DFT results

1. α-cristobalite SiO2(101) surface with 4.9 single silanol groups per nm², band of the Hf-O stretch of OH bonded to Hf (mixed with the bend of OH bonded to Hf; the lower in wavenumber of 2 such; 2 modes per cell) at the reacting site before the step Hf-O-H* + ZrCl4 → Hf-O-ZrCl3* + HCl (earlier: HfCl4 binds at O-H and loses Cl as HCl, then H2O replaces the grafted group's Cl with OH, releasing HCl (three times)), cell covering 1.6 square nanometres: GGA-PBEsol (remark: such values missed their lab check in r2SCAN+rVV10) intensity-weighted average harmonic wavenumber 531 1/cm
2. germanium (100)-(2×1) surface with one OH group and one hydrogen atom per dimer and the groups lined up on one side of the row, gain peak (mostly the O-H stretch of weakly hydrogen-bonded OH bonded to Ge) in the infrared difference spectrum (after less before, reacting groups only, field normal to the surface, 20 cm-1 line width) of the step O-H* + HfCl4 → O-HfCl3* + HCl, cell covering 1.3 square nanometres: r²SCAN+rVV10 (remark: the product may have lower forms) harmonic vibrational wavenumber ν̃ 3702 1/cm
3. hydroxylated monoclinic HfO2(-111) slab carrying 2.3 bridging and 2.3 terminal OH groups per square nanometer, band of the bend of OH bonded to Ga and Hf (mixed with the rock of CH3 bonded to C; the higher in wavenumber of 2 such; one mode per cell) at the reacting site after the step O-H* + GaEt3 → O-GaEt2* + C2H6, cell covering 1.3 square nanometres: GGA-PBEsol (remark: such values missed their lab check in r2SCAN+rVV10; the product may have lower forms) harmonic vibrational wavenumber ν̃ 916 1/cm
4. bare ruthenium (0001) substrate, band of the skeletal bend at C bonded to O and Ru (mixed with the skeletal bend at Ru bonded to C and 9 Ru; 4 modes per cell) at the reacting site after the step W(CO)5* → W(CO)4* + CO* (earlier: W(CO)6 dissociates at its bond to CO), cell covering 1.0 square nanometres: GGA-PBEsol (remark: such values missed their lab check in r2SCAN+rVV10; the product may have lower forms) intensity-weighted average harmonic wavenumber 408 1/cm
5. H-terminated Si(100)-(2×1) (one H per dimer atom), band of the C-C stretch of CH3 bonded to C (mixed with the C-C stretch of CH bonded to two C; the higher in wavenumber of 2 such; 2 modes per cell) at the reacting site after the step Si-H* + Ir(acac)3 → Si-Ir(acac)2* + Hacac, cell covering 1.2 square nanometres: GGA-PBEsol (remark: the product may have lower forms) intensity-weighted average harmonic wavenumber 1268 1/cm
6. bare molybdenum (110) substrate, band of the skeletal bend at CH bonded to two C and three Mo (the 3rd highest in wavenumber of 5 such; one mode per cell) at the reacting site after the step Pt(MeCp)Me3 → Pt(MeCp)Me2* + Me*, cell covering 1.1 square nanometres: GGA-PBEsol (remark: such values missed their lab check in r2SCAN+rVV10; other bonds also changed, which the equation doesn't show; the product may have lower forms) harmonic vibrational wavenumber ν̃ 442 1/cm
7. β-Si3N4(0001) surface terminated with 6.0 NH2 and 6.0 NH per nm², band of the antisymmetric Si-N stretch of N bonded to Hf and two Si (one mode per cell) at the reacting site after the step N-HfCl3* + N2H4 → N-HfCl2(NHNH2)* + HCl (earlier: HfCl4 binds at N-H and loses Cl as HCl), cell covering 1.5 square nanometres: GGA-PBEsol (remark: such values missed their lab check in r2SCAN+rVV10; the product may have lower forms) harmonic vibrational wavenumber ν̃ 1041 1/cm
8. bare (10-10) face of GaN, band of the O-H stretch of weakly hydrogen-bonded OH bonded to Ga (one mode per cell) at the reacting site after the step H2O(g) → OH* + H* (at two bonded surface atoms (bare Ga and bare N)), cell covering 1.3 square nanometres: rev-vdW-DF2 (remark: the product may have lower forms) harmonic vibrational wavenumber ν̃ 3615 1/cm
9. rhombohedral perovskite lanthanum aluminate, pair made of hydrogen in an interstitial position and a silicon-for-aluminum substitution (H_i–Si_Al), charge 0, C1 symmetry, local vibrational mode: the 2nd highest of 3: RPBE at r²SCAN's lattice (remark: may depend on the cell's size and k-points) ω_harm 1317 1/cm
10. TiN(111) (1 ML NH on the next-layer N sites), band of the bend of NH bonded to three Ti (mixed with the symmetric Ti-N stretch of NH bonded to three Ti; Ti-N stretch of NH bonded to three Ti; the 2nd highest in wavenumber of 3 such; 10 modes per cell), cell covering 0.9 square nanometres: r²SCAN+rVV10 (remark: such values missed their lab check in r2SCAN+rVV10; an idealized termination; less sure, as it couples to atoms that were held) intensity-weighted average harmonic wavenumber 638 1/cm, harmonic wavenumber ν̃ of the deuterated analogue (D instead of H) 556 1/cm
11. AlN(10-10), with one NH2 on each top Al and one H on each top N, band of the Hf-N stretch of NH bonded to Al and Hf (mixed with the Hf-N stretch of NH2 bonded to Hf; one mode per cell) at the reacting site before the step N-H* + N-Hf(NH2)3* → (N)2Hf(NH2)2* + NH3 (earlier: HfCl4 binds at N-H and loses Cl as HCl, then NH3 replaces the grafted group's Cl with NH2, releasing HCl (three times)), 0.9 nm² cell: rev-vdW-DF2 (remark: less sure, as it couples to atoms that were held) harmonic vibrational wavenumber ν̃ 547 1/cm
12. monoclinic ZrO2 in P21/c, La on Zr's site next to Si on Zr's site, charge -1, C1 symmetry, local vibrational mode: the 2nd highest of 3, mainly a stretch of O-Si: PBEsol at r²SCAN's lattice (remark: its lab check passed, but had no case like this) ω_harm 858 1/cm
13. sapphire (alumina), pair made of an oxygen self-interstitial and a hafnium-for-aluminum substitution (O_i–Hf_Al), charge -1, C1 symmetry, local vibrational mode: the 2nd highest of 3, mostly of atoms other than the defect's O: HSE06 at r²SCAN's lattice (remark: its lab check passed, but had no case like this) harmonic vibrational frequency (80-site supercell, single k-point) 950 1/cm
14. 4H-silicon carbide, pair made of fluorine in an interstitial position and a scandium-for-silicon substitution (F_i–Sc_Si), 4H polytype, charge -2, Cs symmetry, local vibrational mode: the highest of 4, mostly of atoms other than the defect's F: RPBE at r²SCAN's lattice ω_harm 1042 1/cm
15. hydroxylated hexagonal La2O3(0001), with 10.0 OH per nm², band of the O-H stretch of OH bonded to three La (3 modes per cell) at the reacting site before the step O-H* + HfCl4 → O-HfCl3* + HCl, 1.2 nm² cell: r²SCAN+rVV10 (remark: such values missed their lab check in r2SCAN+rVV10; one of several forms of this termination) intensity-weighted average harmonic wavenumber 3810 1/cm, Morse estimate of the anharmonic vibrational wave number 3622 1/cm, harmonic wavenumber ν̃ of the deuterated analogue (D instead of H) 2774 1/cm
16. zinc-blende cadmium telluride in F-43m, cubic, pair made of a phosphorus-for-tellurium substitution and an arsenic-for-tellurium substitution (P_Te–As_Te), charge +2, C1 symmetry, local vibrational mode: the 2nd highest of 5 found about its light atoms, mainly a stretch of Cd-P: r²SCAN (remark: the defect has a further local mode, which wasn't calculated) ω_harm 320 1/cm, harmonic vibrational frequency (64-site supercell, single k-point) 321 1/cm